DFT results

ZnO (P63mc) with Sb on 2.08% of the Zn sites (8.8×10²⁰ cm⁻³), periodic array of neutral dopants, at the undoped r2SCAN lattice, site symmetry 3m, no spin-orbit coupling by HSE06 on r2SCAN geometries (remark: not checked against measurements; another form is close in energy, and other methods may prefer it) → mean energy of the Sb p level in the conduction band (above the valence band edge) 4.56 eV, bottom of the Sb p level in the conduction band (above the valence band edge) 4.48 eV, top of the Sb p level in the conduction band (above the valence band edge) 4.64 eV, filling of the Sb p level in the conduction band 0.0 %, share on Sb of the Sb p level in the conduction band 34 %